Calculated properties

Hf2Cd in I4/mmm, No. 139 by rev-vdW-DF2 (remark: without LO-TO splitting) => highest-frequency Γ mode without LO–TO splitting 139 cm^-1
SnVN2 in R-3m, No. 166, in the unit cell of PbVN2 by DFT (PBEsol) => average distance from each atom to its closest neighbor 2.209 Å, mean Sn-site bond distance (CN = 12) 2.893 Å
Pd7Se2 in P21/c, -3.6% biaxial strain in the (010) plane, other dimensions held by DFT (PBE) => D(E) averaged from about 0.4 eV below to about 0.4 eV above EF 0.516 states/eV per atom
Zn3S2Se in P3m1, No. 156, ε_biax = +4.5% in the (0001) plane by optB88-vdW => average volume per atom 22.8 Å^3/atom